Simulation summary

* CsLiZrF6 [P312], -3% biaxial strain in the (0001) plane: evGW0@r2SCAN calculated energy band gap 11.01 eV
* Zr2MoAu [P4/mmm]: HSE06 calculated energy band gap 0.00 eV
* tetragonal BiO<sub>6</sub>Pb<sub>2</sub>Ta [#87]: PBEsol calculated energy band gap 1.27 eV
* hexagonal As<sub>2</sub>Mg<sub>6</sub>Mn [#189]: HSE12s calculated energy band gap 0.00 eV